DFT results

compound, space group, case, theory, remark, result
PdCd15Ge8Si8P32(101) surface, "I-4, No. 82", -, DFT-r2SCAN, may be polar, surface formation energy 0.91 J m-2
Ir2Ga2Sn, "P63/mmc, No. 194", -, DFT-r2SCAN, -, total magnetic moment per atom 0.00 μ_B/atom
Ba7Sr6Hg(O2)14, P-1, -, DFT-r2SCAN, -, average volume per atom 15.8 Å³/atom
Na2Mg3W5N10(0001) surface, "R3m, No. 160", -, the study of adsorption in HSE06+D4 (starting from r2SCAN's structures), -, ΔE_Cl* (HSE06+D4) -1.53 eV
Hg4Te3Se, "Pmn21, No. 31", -, r2SCAN+rVV10, -, enthalpy of formation -0.17 eV/atom
Ti5O4, I4/m, (100) surface, DFT-r2SCAN, -, surface formation energy 1.60 J m-2
Mo7N13, P-3m1, -, r2SCAN+rVV10, -, enthalpy of formation -0.50 eV/atom
CuNbO3(11-1) surface, "C2/m, No. 12", -, r2SCAN+U+rVV10, -, ionization potential (IP) 5.87 eV
BiRu2O6, "P-31m, No. 162", -, r2SCAN+rVV10, -, largest atomic magnetic moment 1.28 μB; μ_0M_s 0.00 T; energy by which FM order is favored over the best competing order -40 meV per magnetic atom
In4TeSe3, R-3m, -, r2SCAN+rVV10, -, total magnetic moment per atom 0.00 μ_B/atom
Ni(NO3)2, "P-1, No. 2", -, DFT-PBEsol, -, bulk modulus 15 GPa
LaGaTe2, "P21/m, No. 11", -, DFT-r2SCAN, -, total magnetic moment per atom 0.00 μ_B/atom